formula	space group	theory	result	expt.
SiPCl	Pca21, #29	r2SCAN+D4	crystallographic density Dx 2.27 g/cm³; energy relative to competing phases 38 meV atom⁻¹	-
alpha-lanthanum sulfide	-	r2SCAN+rVV10	crystallographic density Dx 4.98 g/cm³; energy relative to competing phases -77 meV atom⁻¹; E_coh per atom 6.08 eV atom⁻¹	density = 4.9 g/cm³ (α, pycnometry); La2S3 (phase not stated): cohesive energy = 683.6 kcal/mol